Computed values

α-cristobalite SiO2(101) with 4.9 single silanols per nm², band of the antisymmetric deformation of CH3 bonded to Si (6 modes per cell) at the reacting site before the step O-SiMe3* + Al2Me6 → O-Al2Me5* + SiMe4 (earlier: SiMe3(NMe2) binds at O-H and loses NMe2 as HNMe2), 1.6 nm² cell / rev-vdW-DF2 (remark: such values missed their lab check in r2SCAN+rVV10) / harmonic freq. (intensity-weighted avg.) 1415 1/cm